Relaxed structures from a DFT study of ZnEt2 adsorbed on fluorinated rutile GeO2(110), with 5.6 terminal F and 5.6 bridging F per nm²

They can include metastable forms and reference structures, such as a clean host or a free molecule. Learned potentials proposed many of the starting structures, and made any amorphous part.

A slab (C4F24Ge48H10O84Zn), relaxed in r2SCAN+rVV10 with the first 78 atoms held:
171
Lattice="10.6193 0 0 3.3333 10.0826 0 0 0 37" pbc="T T F"
F 0.001 0 5
F 2.326 1.68 5
F 4.652 3.361 5
F 6.977 5.042 5
F 9.302 6.722 5
F 11.627 8.402 5
F 6.473 0.841 5.663
F 8.798 2.521 5.663
F 11.123 4.201 5.662
F 2.83 5.882 5.662
F 5.155 7.562 5.662
F 7.481 9.243 5.663
Ge 0 0.001 6.717
Ge 2.326 1.681 6.717
Ge 4.651 3.361 6.717
Ge 6.977 5.042 6.717
Ge 9.302 6.722 6.717
Ge 11.627 8.403 6.717
O 8.725 0.173 6.83
O 4.22 1.508 6.831
O 11.05 1.853 6.83
O 6.546 3.189 6.831
O 2.756 3.534 6.83
O 8.871 4.869 6.831
O 5.082 5.214 6.83
O 11.197 6.55 6.83
O 7.407 6.895 6.83
O 2.903 8.23 6.83
O 9.733 8.575 6.83
O 5.228 9.91 6.83
Ge 5.31 0.001 6.934
Ge 7.635 1.681 6.933
Ge 9.961 3.361 6.933
Ge 1.667 5.042 6.933
Ge 3.992 6.722 6.933
Ge 6.318 8.403 6.933
O 6.473 0.841 8.081
O 8.798 2.521 8.082
O 11.123 4.201 8.081
O 2.829 5.882 8.081
O 5.155 7.562 8.081
O 7.48 9.243 8.081
O 0.001 0 8.687
O 2.326 1.681 8.687
O 4.651 3.361 8.687
O 6.977 5.042 8.687
O 9.302 6.722 8.687
O 11.628 8.402 8.687
Ge 1.163 0.841 9.883
Ge 3.489 2.521 9.883
Ge 5.814 4.201 9.883
Ge 8.139 5.882 9.883
Ge 10.465 7.562 9.883
Ge 12.79 9.243 9.883
O 8.341 0.704 9.957
Ge 6.473 0.841 10.008
O 4.604 0.977 9.957
O 10.666 2.385 9.957
Ge 8.798 2.521 10.009
O 6.93 2.657 9.957
O 2.373 4.065 9.957
Ge 11.123 4.201 10.009
O 9.255 4.338 9.958
O 4.698 5.745 9.957
Ge 2.83 5.882 10.008
O 11.581 6.018 9.957
O 7.023 7.426 9.957
Ge 5.155 7.562 10.008
O 3.287 7.699 9.958
O 9.349 9.106 9.957
Ge 7.481 9.243 10.008
O 5.612 9.379 9.957
O 0 0.001 11.112
O 2.326 1.681 11.112
O 4.651 3.361 11.112
O 6.976 5.042 11.112
O 9.302 6.722 11.112
O 11.627 8.403 11.112
O 6.472 0.84 11.893
O 8.796 2.519 11.893
O 11.122 4.2 11.891
O 2.831 5.883 11.891
O 5.157 7.564 11.893
O 7.481 9.243 11.893
Ge 0 0.001 12.984
Ge 2.325 1.681 12.983
Ge 4.651 3.361 12.983
Ge 6.976 5.042 12.984
O 11.172 6.584 13.05
Ge 9.302 6.722 12.982
Ge 11.628 8.403 12.983
Ge 5.31 0 13.117
O 8.752 0.136 13.052
O 4.193 1.546 13.053
Ge 7.634 1.68 13.119
O 11.076 1.818 13.051
O 6.519 3.225 13.053
Ge 9.956 3.358 13.111
O 2.781 3.499 13.05
O 8.845 4.904 13.051
Ge 1.667 5.042 13.102
O 5.107 5.179 13.051
Ge 3.997 6.725 13.111
O 7.434 6.858 13.053
O 2.877 8.265 13.051
Ge 6.319 8.404 13.118
O 9.76 8.538 13.053
O 5.201 9.947 13.052
O 6.473 0.84 14.324
O 8.8 2.521 14.325
O 11.125 4.203 14.316
O 2.829 5.88 14.316
O 5.152 7.562 14.325
O 7.48 9.243 14.324
O 0 0 14.929
O 2.322 1.684 14.926
O 4.648 3.366 14.927
O 6.976 5.042 14.927
O 9.305 6.717 14.926
O 11.631 8.399 14.926
Ge 1.165 0.838 16.07
Ge 3.492 2.514 16.063
Ge 5.817 4.199 16.069
Ge 8.136 5.884 16.068
Ge 10.461 7.569 16.063
Ge 12.788 9.245 16.07
O 8.368 0.669 16.189
O 4.579 1.012 16.184
O 10.698 2.357 16.202
O 6.905 2.693 16.189
O 2.393 4.03 16.199
Ge 11.12 4.204 16.245
O 9.234 4.375 16.192
O 4.719 5.708 16.192
Ge 2.833 5.88 16.245
O 11.56 6.054 16.198
O 7.048 7.39 16.189
O 3.255 7.727 16.202
O 9.374 9.071 16.184
O 5.585 9.414 16.188
Ge 6.473 0.84 16.284
Ge 8.796 2.52 16.286
Ge 5.156 7.563 16.286
Ge 7.48 9.243 16.284
F 0 0 17.354
F 2.331 1.68 17.351
F 4.649 3.361 17.351
F 6.977 5.042 17.351
F 9.304 6.722 17.351
F 11.622 8.403 17.35
F 6.474 0.839 18.008
F 8.811 2.527 18.013
F 11.117 4.237 18.011
F 2.835 5.848 18.011
F 5.142 7.557 18.013
F 7.479 9.244 18.008
H 3.136 3.102 19.416
H 10.817 6.97 19.42
H 0.725 2.159 19.508
H 13.226 7.919 19.509
Zn 1.67 5.037 19.83
C 2.453 3.263 20.254
C 11.502 6.809 20.257
H 1.861 1.195 20.446
C 1.394 2.186 20.37
C 12.559 7.888 20.372
H 12.088 8.878 20.45
H 3.041 3.378 21.166
H 10.917 6.689 21.169
H 0.776 2.318 21.26
H 13.178 7.758 21.261

A slab (C4F24Ge48H10O84Zn), relaxed in r2SCAN+rVV10 with the first 78 atoms held:
171
Lattice="10.6193 0 0 3.3333 10.0826 0 0 0 37" pbc="T T F"
F 0.001 0 5
F 2.326 1.68 5
F 4.652 3.361 5
F 6.977 5.042 5
F 9.302 6.722 5
F 11.627 8.402 5
F 6.473 0.841 5.663
F 8.798 2.521 5.663
F 11.123 4.201 5.662
F 2.83 5.882 5.662
F 5.155 7.562 5.662
F 7.481 9.243 5.663
Ge 0 0.001 6.717
Ge 2.326 1.681 6.717
Ge 4.651 3.361 6.717
Ge 6.977 5.042 6.717
Ge 9.302 6.722 6.717
Ge 11.627 8.403 6.717
O 8.725 0.173 6.83
O 4.22 1.508 6.831
O 11.05 1.853 6.83
O 6.546 3.189 6.831
O 2.756 3.534 6.83
O 8.871 4.869 6.831
O 5.082 5.214 6.83
O 11.197 6.55 6.83
O 7.407 6.895 6.83
O 2.903 8.23 6.83
O 9.733 8.575 6.83
O 5.228 9.91 6.83
Ge 5.31 0.001 6.934
Ge 7.635 1.681 6.933
Ge 9.961 3.361 6.933
Ge 1.667 5.042 6.933
Ge 3.992 6.722 6.933
Ge 6.318 8.403 6.933
O 6.473 0.841 8.081
O 8.798 2.521 8.082
O 11.123 4.201 8.081
O 2.829 5.882 8.081
O 5.155 7.562 8.081
O 7.48 9.243 8.081
O 0.001 0 8.687
O 2.326 1.681 8.687
O 4.651 3.361 8.687
O 6.977 5.042 8.687
O 9.302 6.722 8.687
O 11.628 8.402 8.687
Ge 1.163 0.841 9.883
Ge 3.489 2.521 9.883
Ge 5.814 4.201 9.883
Ge 8.139 5.882 9.883
Ge 10.465 7.562 9.883
Ge 12.79 9.243 9.883
O 8.341 0.704 9.957
Ge 6.473 0.841 10.008
O 4.604 0.977 9.957
O 10.666 2.385 9.957
Ge 8.798 2.521 10.009
O 6.93 2.657 9.957
O 2.373 4.065 9.957
Ge 11.123 4.201 10.009
O 9.255 4.338 9.958
O 4.698 5.745 9.957
Ge 2.83 5.882 10.008
O 11.581 6.018 9.957
O 7.023 7.426 9.957
Ge 5.155 7.562 10.008
O 3.287 7.699 9.958
O 9.349 9.106 9.957
Ge 7.481 9.243 10.008
O 5.612 9.379 9.957
O 0 0.001 11.112
O 2.326 1.681 11.112
O 4.651 3.361 11.112
O 6.976 5.042 11.112
O 9.302 6.722 11.112
O 11.627 8.403 11.112
O 6.47 0.839 11.892
O 8.796 2.52 11.891
O 11.126 4.204 11.891
O 2.831 5.884 11.894
O 5.155 7.563 11.894
O 7.48 9.243 11.894
Ge 0 0.001 12.982
Ge 2.326 1.681 12.982
O 11.075 1.819 13.05
Ge 4.651 3.362 12.984
Ge 6.976 5.042 12.982
Ge 9.302 6.723 12.982
Ge 11.627 8.403 12.984
Ge 5.308 -0.001 13.118
O 8.75 0.138 13.051
O 4.194 1.545 13.054
Ge 7.63 1.677 13.109
O 6.52 3.224 13.052
Ge 9.962 3.363 13.101
O 2.782 3.499 13.051
O 8.846 4.904 13.051
Ge 1.671 5.045 13.113
O 5.108 5.178 13.053
O 11.171 6.585 13.052
Ge 3.993 6.723 13.119
O 7.434 6.857 13.053
O 2.876 8.267 13.054
Ge 6.317 8.403 13.117
O 9.759 8.539 13.053
O 5.201 9.948 13.054
O 6.475 0.842 14.325
O 8.8 2.522 14.315
O 11.122 4.2 14.319
O 2.828 5.88 14.328
O 5.155 7.562 14.325
O 7.481 9.243 14.325
O 10.615 0.007 14.926
O 2.321 1.688 14.928
O 4.648 3.365 14.929
O 6.979 5.038 14.926
O 9.306 6.719 14.928
O 11.627 8.402 14.929
Ge 1.167 0.835 16.064
Ge 3.49 2.52 16.071
Ge 5.81 4.206 16.068
Ge 8.134 5.89 16.063
Ge 10.463 7.566 16.07
Ge 12.792 9.24 16.069
O 8.371 0.675 16.196
O 4.58 1.015 16.189
O 10.689 2.353 16.208
Ge 8.794 2.521 16.234
O 6.909 2.697 16.192
O 2.389 4.028 16.206
O 9.23 4.371 16.2
O 4.723 5.711 16.191
O 11.549 6.048 16.202
O 7.049 7.392 16.185
O 3.26 7.734 16.189
O 9.376 9.073 16.191
O 5.587 9.415 16.184
Ge 6.47 0.84 16.285
Ge 11.123 4.204 16.253
Ge 2.831 5.885 16.288
Ge 5.155 7.564 16.285
Ge 7.48 9.244 16.284
F 0.004 0.001 17.352
F 2.327 1.679 17.354
F 4.654 3.363 17.354
F 6.981 5.046 17.352
F 9.299 6.722 17.353
F 11.627 8.405 17.354
F 6.485 0.853 18.013
F 8.791 2.531 18.004
F 11.095 4.195 18.027
F 2.82 5.879 18.015
F 5.154 7.565 18.01
F 7.48 9.245 18.008
H 0.921 1.475 19.353
H 8.738 5.445 19.472
H 9.2 0.392 19.6
H 6.949 3.582 19.632
Zn 9.941 3.292 19.771
C 10.895 1.613 20.226
C 8.674 4.735 20.299
C 9.911 0.479 20.425
C 7.288 4.162 20.492
H 13.769 9.599 20.495
H 6.557 4.969 20.641
H 0.9 1.795 21.101
H 9.079 5.2 21.199
H 9.337 0.599 21.345
H 7.232 3.514 21.369

A slab (C4F24Ge48H10O84Zn), relaxed in r2SCAN+rVV10 with the first 78 atoms held:
171
Lattice="10.6193 0 0 3.3333 10.0826 0 0 0 37" pbc="T T F"
F 0.001 0 5
F 2.326 1.68 5
F 4.652 3.361 5
F 6.977 5.042 5
F 9.302 6.722 5
F 11.627 8.402 5
F 6.473 0.841 5.663
F 8.798 2.521 5.663
F 11.123 4.201 5.662
F 2.83 5.882 5.662
F 5.155 7.562 5.662
F 7.481 9.243 5.663
Ge 0 0.001 6.717
Ge 2.326 1.681 6.717
Ge 4.651 3.361 6.717
Ge 6.977 5.042 6.717
Ge 9.302 6.722 6.717
Ge 11.627 8.403 6.717
O 8.725 0.173 6.83
O 4.22 1.508 6.831
O 11.05 1.853 6.83
O 6.546 3.189 6.831
O 2.756 3.534 6.83
O 8.871 4.869 6.831
O 5.082 5.214 6.83
O 11.197 6.55 6.83
O 7.407 6.895 6.83
O 2.903 8.23 6.83
O 9.733 8.575 6.83
O 5.228 9.91 6.83
Ge 5.31 0.001 6.934
Ge 7.635 1.681 6.933
Ge 9.961 3.361 6.933
Ge 1.667 5.042 6.933
Ge 3.992 6.722 6.933
Ge 6.318 8.403 6.933
O 6.473 0.841 8.081
O 8.798 2.521 8.082
O 11.123 4.201 8.081
O 2.829 5.882 8.081
O 5.155 7.562 8.081
O 7.48 9.243 8.081
O 0.001 0 8.687
O 2.326 1.681 8.687
O 4.651 3.361 8.687
O 6.977 5.042 8.687
O 9.302 6.722 8.687
O 11.628 8.402 8.687
Ge 1.163 0.841 9.883
Ge 3.489 2.521 9.883
Ge 5.814 4.201 9.883
Ge 8.139 5.882 9.883
Ge 10.465 7.562 9.883
Ge 12.79 9.243 9.883
O 8.341 0.704 9.957
Ge 6.473 0.841 10.008
O 4.604 0.977 9.957
O 10.666 2.385 9.957
Ge 8.798 2.521 10.009
O 6.93 2.657 9.957
O 2.373 4.065 9.957
Ge 11.123 4.201 10.009
O 9.255 4.338 9.958
O 4.698 5.745 9.957
Ge 2.83 5.882 10.008
O 11.581 6.018 9.957
O 7.023 7.426 9.957
Ge 5.155 7.562 10.008
O 3.287 7.699 9.958
O 9.349 9.106 9.957
Ge 7.481 9.243 10.008
O 5.612 9.379 9.957
O 0 0.001 11.112
O 2.326 1.681 11.112
O 4.651 3.361 11.112
O 6.976 5.042 11.112
O 9.302 6.722 11.112
O 11.627 8.403 11.112
O 6.471 0.839 11.894
O 8.796 2.519 11.891
O 11.125 4.202 11.891
O 2.832 5.883 11.892
O 5.156 7.562 11.894
O 7.481 9.242 11.894
Ge 0 0 12.982
Ge 2.326 1.681 12.982
Ge 4.652 3.361 12.984
O 8.846 4.903 13.05
Ge 6.976 5.041 12.982
Ge 9.302 6.722 12.982
Ge 11.628 8.403 12.984
Ge 5.309 -0.001 13.119
O 8.751 0.138 13.052
O 4.194 1.545 13.053
Ge 7.631 1.677 13.113
O 11.075 1.818 13.051
O 6.521 3.224 13.051
Ge 9.959 3.36 13.101
O 2.782 3.498 13.052
Ge 1.672 5.045 13.109
O 5.109 5.177 13.054
O 11.172 6.585 13.051
Ge 3.994 6.723 13.119
O 7.435 6.857 13.054
O 2.876 8.267 13.053
Ge 6.318 8.402 13.117
O 9.76 8.538 13.054
O 5.201 9.948 13.053
O 6.475 0.842 14.328
O 8.799 2.523 14.319
O 11.121 4.2 14.315
O 2.828 5.881 14.325
O 5.155 7.562 14.325
O 7.481 9.243 14.325
O 10.616 0.004 14.928
O 2.323 1.684 14.927
O 4.654 3.358 14.929
O 6.981 5.034 14.928
O 9.306 6.715 14.926
O 11.627 8.403 14.929
Ge 1.168 0.833 16.063
Ge 3.492 2.517 16.069
Ge 5.812 4.203 16.071
Ge 8.135 5.888 16.064
Ge 10.463 7.565 16.069
Ge 12.792 9.239 16.071
O 8.373 0.675 16.203
O 4.58 1.012 16.191
O 10.691 2.351 16.201
O 6.914 2.695 16.206
O 2.393 4.025 16.192
Ge 11.128 4.202 16.234
O 9.233 4.369 16.207
O 4.722 5.708 16.189
O 11.551 6.047 16.196
O 7.049 7.39 16.184
O 3.26 7.732 16.191
O 9.376 9.071 16.189
O 5.587 9.413 16.186
Ge 6.471 0.838 16.288
Ge 8.798 2.519 16.252
Ge 2.832 5.882 16.285
Ge 5.156 7.561 16.284
Ge 7.481 9.241 16.285
F 0.004 0.001 17.353
F 2.322 1.676 17.352
F 4.648 3.359 17.354
F 6.976 5.043 17.354
F 9.299 6.721 17.352
F 11.627 8.4 17.354
F 6.482 0.844 18.015
F 8.826 2.529 18.027
F 11.13 4.192 18.004
F 2.816 5.87 18.013
F 5.155 7.56 18.009
F 7.481 9.24 18.01
H 8.378 5.255 19.362
H 0.568 1.282 19.473
H 2.35 3.147 19.647
H 10.721 6.331 19.599
Zn 9.974 3.429 19.766
C 9.027 5.111 20.231
C 11.242 1.99 20.302
C 10.016 6.24 20.429
C 2.006 2.568 20.506
H 9.495 7.204 20.509
H 2.739 1.764 20.664
H 8.407 4.928 21.109
H 10.832 1.523 21.198
H 10.597 6.114 21.344
H 2.052 3.218 21.382

A slab (C4F24Ge48H10O84Zn), relaxed in r2SCAN+rVV10 with the first 78 atoms held:
171
Lattice="10.6193 0 0 3.3333 10.0826 0 0 0 37" pbc="T T F"
F 0.001 0 5
F 2.326 1.68 5
F 4.652 3.361 5
F 6.977 5.042 5
F 9.302 6.722 5
F 11.627 8.402 5
F 6.473 0.841 5.663
F 8.798 2.521 5.663
F 11.123 4.201 5.662
F 2.83 5.882 5.662
F 5.155 7.562 5.662
F 7.481 9.243 5.663
Ge 0 0.001 6.717
Ge 2.326 1.681 6.717
Ge 4.651 3.361 6.717
Ge 6.977 5.042 6.717
Ge 9.302 6.722 6.717
Ge 11.627 8.403 6.717
O 8.725 0.173 6.83
O 4.22 1.508 6.831
O 11.05 1.853 6.83
O 6.546 3.189 6.831
O 2.756 3.534 6.83
O 8.871 4.869 6.831
O 5.082 5.214 6.83
O 11.197 6.55 6.83
O 7.407 6.895 6.83
O 2.903 8.23 6.83
O 9.733 8.575 6.83
O 5.228 9.91 6.83
Ge 5.31 0.001 6.934
Ge 7.635 1.681 6.933
Ge 9.961 3.361 6.933
Ge 1.667 5.042 6.933
Ge 3.992 6.722 6.933
Ge 6.318 8.403 6.933
O 6.473 0.841 8.081
O 8.798 2.521 8.082
O 11.123 4.201 8.081
O 2.829 5.882 8.081
O 5.155 7.562 8.081
O 7.48 9.243 8.081
O 0.001 0 8.687
O 2.326 1.681 8.687
O 4.651 3.361 8.687
O 6.977 5.042 8.687
O 9.302 6.722 8.687
O 11.628 8.402 8.687
Ge 1.163 0.841 9.883
Ge 3.489 2.521 9.883
Ge 5.814 4.201 9.883
Ge 8.139 5.882 9.883
Ge 10.465 7.562 9.883
Ge 12.79 9.243 9.883
O 8.341 0.704 9.957
Ge 6.473 0.841 10.008
O 4.604 0.977 9.957
O 10.666 2.385 9.957
Ge 8.798 2.521 10.009
O 6.93 2.657 9.957
O 2.373 4.065 9.957
Ge 11.123 4.201 10.009
O 9.255 4.338 9.958
O 4.698 5.745 9.957
Ge 2.83 5.882 10.008
O 11.581 6.018 9.957
O 7.023 7.426 9.957
Ge 5.155 7.562 10.008
O 3.287 7.699 9.958
O 9.349 9.106 9.957
Ge 7.481 9.243 10.008
O 5.612 9.379 9.957
O 0 0.001 11.112
O 2.326 1.681 11.112
O 4.651 3.361 11.112
O 6.976 5.042 11.112
O 9.302 6.722 11.112
O 11.627 8.403 11.112
O 6.471 0.839 11.892
O 8.796 2.519 11.891
O 11.126 4.202 11.891
O 2.832 5.883 11.892
O 5.156 7.562 11.893
O 7.481 9.242 11.893
Ge 0.001 0 12.982
Ge 2.326 1.681 12.982
Ge 4.652 3.361 12.984
O 8.846 4.903 13.048
Ge 6.976 5.041 12.983
O 11.171 6.585 13.05
Ge 9.302 6.722 12.983
Ge 11.628 8.402 12.984
Ge 5.309 -0.001 13.118
O 8.751 0.138 13.051
O 4.194 1.545 13.052
Ge 7.631 1.677 13.111
O 11.076 1.818 13.051
O 6.52 3.224 13.05
Ge 9.96 3.361 13.102
O 2.782 3.498 13.052
Ge 1.672 5.045 13.11
O 5.109 5.177 13.053
Ge 3.994 6.723 13.118
O 7.435 6.857 13.053
O 2.877 8.266 13.051
Ge 6.318 8.402 13.117
O 9.76 8.538 13.054
O 5.201 9.948 13.052
O 6.474 0.843 14.325
O 8.799 2.523 14.317
O 11.121 4.202 14.315
O 2.828 5.881 14.324
O 5.155 7.562 14.324
O 7.48 9.243 14.323
O 10.618 0.002 14.926
O 2.325 1.683 14.926
O 4.654 3.359 14.929
O 6.981 5.035 14.927
O 9.307 6.714 14.927
O 11.63 8.401 14.926
Ge 1.169 0.833 16.062
Ge 3.492 2.517 16.069
Ge 5.813 4.202 16.072
Ge 8.134 5.886 16.066
Ge 10.464 7.565 16.067
Ge 12.793 9.239 16.069
O 8.373 0.672 16.191
O 4.58 1.012 16.19
O 10.693 2.352 16.193
Ge 8.8 2.515 16.248
O 6.915 2.693 16.204
O 2.392 4.024 16.196
Ge 11.126 4.202 16.24
O 9.231 4.368 16.208
O 4.723 5.708 16.187
O 11.553 6.047 16.196
O 7.05 7.39 16.184
O 3.261 7.733 16.191
O 9.376 9.071 16.185
O 5.587 9.413 16.185
Ge 6.472 0.838 16.286
Ge 2.832 5.882 16.285
Ge 5.156 7.561 16.285
Ge 7.481 9.242 16.284
F 0.003 0.004 17.351
F 2.322 1.676 17.351
F 4.649 3.358 17.354
F 6.975 5.042 17.355
F 9.305 6.726 17.352
F 11.63 8.404 17.351
F 6.485 0.842 18.012
F 8.835 2.499 18.016
F 11.112 4.194 18.01
F 2.822 5.868 18.012
F 5.157 7.56 18.008
F 7.483 9.241 18.008
H 8.791 5.55 19.359
H 0.644 1.358 19.547
H 2.344 3.304 19.567
Zn 9.926 3.44 19.794
H 7.628 4.329 19.949
C 8.573 4.837 20.161
C 11.307 2.112 20.334
C 2.05 2.759 20.465
H 2.817 1.993 20.646
H 10.95 1.67 21.266
H 2.094 3.458 21.302
C 8.597 5.488 21.524
H 7.821 6.26 21.604
H 9.551 5.977 21.727
H 8.41 4.768 22.323

A slab (C4F24Ge48H10O84Zn, net moment 2 μB), relaxed in r2SCAN+rVV10 with the first 78 atoms held:
171
Lattice="10.6193 0 0 3.3333 10.0826 0 0 0 37" pbc="T T F"
F 0.001 0 5
F 2.326 1.68 5
F 4.652 3.361 5
F 6.977 5.042 5
F 9.302 6.722 5
F 11.627 8.402 5
F 6.473 0.841 5.663
F 8.798 2.521 5.663
F 11.123 4.201 5.662
F 2.83 5.882 5.662
F 5.155 7.562 5.662
F 7.481 9.243 5.663
Ge 0 0.001 6.717
Ge 2.326 1.681 6.717
Ge 4.651 3.361 6.717
Ge 6.977 5.042 6.717
Ge 9.302 6.722 6.717
Ge 11.627 8.403 6.717
O 8.725 0.173 6.83
O 4.22 1.508 6.831
O 11.05 1.853 6.83
O 6.546 3.189 6.831
O 2.756 3.534 6.83
O 8.871 4.869 6.831
O 5.082 5.214 6.83
O 11.197 6.55 6.83
O 7.407 6.895 6.83
O 2.903 8.23 6.83
O 9.733 8.575 6.83
O 5.228 9.91 6.83
Ge 5.31 0.001 6.934
Ge 7.635 1.681 6.933
Ge 9.961 3.361 6.933
Ge 1.667 5.042 6.933
Ge 3.992 6.722 6.933
Ge 6.318 8.403 6.933
O 6.473 0.841 8.081
O 8.798 2.521 8.082
O 11.123 4.201 8.081
O 2.829 5.882 8.081
O 5.155 7.562 8.081
O 7.48 9.243 8.081
O 0.001 0 8.687
O 2.326 1.681 8.687
O 4.651 3.361 8.687
O 6.977 5.042 8.687
O 9.302 6.722 8.687
O 11.628 8.402 8.687
Ge 1.163 0.841 9.883
Ge 3.489 2.521 9.883
Ge 5.814 4.201 9.883
Ge 8.139 5.882 9.883
Ge 10.465 7.562 9.883
Ge 12.79 9.243 9.883
O 8.341 0.704 9.957
Ge 6.473 0.841 10.008
O 4.604 0.977 9.957
O 10.666 2.385 9.957
Ge 8.798 2.521 10.009
O 6.93 2.657 9.957
O 2.373 4.065 9.957
Ge 11.123 4.201 10.009
O 9.255 4.338 9.958
O 4.698 5.745 9.957
Ge 2.83 5.882 10.008
O 11.581 6.018 9.957
O 7.023 7.426 9.957
Ge 5.155 7.562 10.008
O 3.287 7.699 9.958
O 9.349 9.106 9.957
Ge 7.481 9.243 10.008
O 5.612 9.379 9.957
O 0 0.001 11.112
O 2.326 1.681 11.112
O 4.651 3.361 11.112
O 6.976 5.042 11.112
O 9.302 6.722 11.112
O 11.627 8.403 11.112
O 6.472 0.84 11.898
O 8.793 2.517 11.896
O 11.12 4.198 11.891
O 2.834 5.885 11.891
O 5.16 7.565 11.896
O 7.481 9.243 11.898
Ge 0 0 12.984
Ge 2.326 1.68 12.982
Ge 4.652 3.361 12.982
Ge 6.976 5.042 12.984
Ge 9.301 6.722 12.982
Ge 11.627 8.403 12.982
Ge 5.31 0 13.121
O 8.752 0.136 13.062
O 4.193 1.547 13.063
Ge 7.632 1.678 13.125
O 11.075 1.819 13.059
O 6.519 3.225 13.062
Ge 9.951 3.355 13.108
O 2.78 3.501 13.056
O 8.846 4.903 13.058
Ge 1.667 5.042 13.088
O 5.107 5.18 13.059
O 11.173 6.583 13.056
Ge 4.002 6.729 13.107
O 7.434 6.858 13.062
O 2.878 8.264 13.059
Ge 6.321 8.405 13.124
O 9.761 8.537 13.063
O 5.201 9.948 13.062
O 6.472 0.84 14.336
O 8.801 2.522 14.337
O 11.126 4.204 14.315
O 2.827 5.879 14.315
O 5.152 7.561 14.337
O 7.48 9.243 14.336
O 0 0 14.941
O 2.32 1.688 14.939
O 4.645 3.369 14.94
O 6.976 5.041 14.94
O 9.308 6.714 14.939
O 11.633 8.395 14.939
Ge 1.166 0.836 16.079
Ge 3.496 2.51 16.073
Ge 5.818 4.197 16.08
Ge 8.135 5.886 16.079
Ge 10.457 7.573 16.072
Ge 12.787 9.247 16.079
O 8.368 0.669 16.208
O 4.58 1.011 16.202
O 10.701 2.362 16.223
O 6.906 2.693 16.21
O 2.39 4.035 16.225
Ge 11.118 4.202 16.212
O 9.241 4.376 16.215
O 4.712 5.707 16.215
Ge 2.835 5.881 16.212
O 11.563 6.048 16.225
O 7.047 7.39 16.21
O 3.252 7.721 16.223
O 9.373 9.072 16.201
O 5.585 9.414 16.208
Ge 6.472 0.84 16.294
Ge 8.795 2.519 16.296
Ge 5.158 7.565 16.296
Ge 7.481 9.243 16.294
F 0 0 17.374
F 2.331 1.689 17.378
F 4.64 3.36 17.376
F 6.976 5.041 17.371
F 9.313 6.723 17.376
F 11.622 8.394 17.377
F 6.474 0.839 18.024
F 8.82 2.529 18.03
F 11.121 4.234 18.029
F 2.831 5.85 18.03
F 5.133 7.554 18.03
F 7.479 9.244 18.024
Zn 1.671 5.038 19.512
H 11.336 2.19 19.607
H 2.613 7.887 19.599
H 10.832 6.959 19.705
H 3.115 3.108 19.756
C 11.607 6.712 20.437
C 2.326 3.375 20.465
C 12.718 7.72 20.546
C 1.206 2.373 20.564
H 1.606 1.41 20.908
H 12.304 8.688 20.861
H 11.062 2.681 21.279
H 2.844 7.43 21.288
H 2.75 3.689 21.416
H 11.167 6.401 21.382
